{"compound": "HfZrI4Cl2", "space_group": "C2", "method": "r2SCAN+D3(BJ)", "volume per atom [Å3/atom]": 35.5}
{"compound": "Y3PSbAs", "space_group": "C2/m", "method": "DFT-HSE06", "volume per atom [Å3/atom]": 25.6}
{"compound": "Cs2MgBr2Cl2", "space_group": "I4/mmm", "method": "DFT-HSE06", "volume per atom [Å3/atom]": 34.3}
{"compound": "NaTaBr6", "space_group": "C2/m", "method": "rVV10", "volume per atom [Å3/atom]": 30.8}
{"compound": "TlLaCu2Cl6", "space_group": "R-3", "method": "DFT-PBEsol", "volume per atom [Å3/atom]": 29.7}
{"compound": "LiHg2InS4", "space_group": "Pmn21", "method": "MACE-MPA-0 (machine-learned potential)", "volume per atom [Å3/atom]": 25.2}
{"compound": "Ca3MgO12", "space_group": "C2", "method": "DFT-PBEsol", "volume per atom [Å3/atom]": 11.3}
{"compound": "Lu2Zr2O7", "space_group": "C2/m", "method": "DFT-r2SCAN", "volume per atom [Å3/atom]": 15.8}
{"compound": "Co8BC3", "space_group": "C2/m", "method": "DFT-r2SCAN", "volume per atom [Å3/atom]": 9.1}
{"compound": "Ti3Ru2NiGa2Al", "space_group": "Amm2", "method": "AM05", "volume per atom [Å3/atom]": 14.2}
{"compound": "Sc5In3C4S4", "space_group": "Cm", "method": "DFT-PBEsol", "volume per atom [Å3/atom]": 15.5}
{"compound": "InGa4PAs4", "space_group": "R3m", "method": "DFT-PBEsol", "volume per atom [Å3/atom]": 23.2}